## PbWO4 in I41/amd
PET-MAD-S 1.6 (machine-learned potential) results
elastic constant C44: 12.78 GPa
Poisson's ratio (Hill average): 0.384
longitudinal speed of sound in a polycrystal: 3.549 km/s
transverse speed of sound in a polycrystal: 1.539 km/s
elastic Debye temperature: 200.1 K

## Nb4Ta2CN2 in C2, no. 5, -1% strain applied along the [001] axis
GGA-PBEsol results
volume: 13.4 Å³ per atom

## Ta2NbP3 in P-6
GGA-PBEsol results
density of states within about 0.2 eV of the Fermi level: 0.396 states/eV per atom

## Al7P3As4 in C2, -1% biaxial strain in the (001) plane
GGA-PBE results
lattice constant a: 12.46 Å
lattice constant b: 5.577 Å
lattice constant c: 8.979 Å
density: 3.127 g/cm³
mean distance to the nearest neighbour: 2.403 Å
shortest distance from As to its first shell of neighbours: 2.457 Å

## CoNiB in Ima2, -1% biaxial strain in the (001) plane
GGA-PBE results
volume: 8.6 Å³ per atom

## BST 50/50 in Fm-3m, no. 225, biaxially strained by +4.5% in the (001) plane
rVV10 results
energy relative to the unstrained cell: 46.51 meV/atom
mean in-plane stress, positive in tension: 12.08 GPa

## Sn4AgAu2Co in P2/m, no. 10, +1% strain applied along the [010] axis
vdW-DF-C09 results
net moment: 0.00 μB per atom

## Hf2N2O in I4/mmm, no. 139
GGA-PBEsol results
remark: doubtful
hole mass (harmonic mean over directions): 0.586 m_e

## gray selenium (Se), biaxially strained by -2% in the (0001) plane
HSE06@PBE results
calculated band gap: 0.79 eV
experiment: unstrained Se (P3121): band gap 1.8 eV (298 K)

## Mo2NbTaSe8, ultrathin sheet, uniaxial strain εyy = +0.75%, y in-plane and ⊥ shortest lattice vector
GGA-PBE results
transverse strain in the plane: -0.155 %

## cubic perovskite strontium zirconium oxide
GW (G₀W₀@LDA) results
calculated band gap: 5.17 eV

## SiGe3C4 in P-43m, no. 215, +1% strain applied along the [001] axis
GGA-PBEsol results
hole mass (harmonic mean over directions): 0.481 m_e
energy relative to the unstrained cell: 0.939 meV/atom
uniaxial stress, positive in tension: 2.827 GPa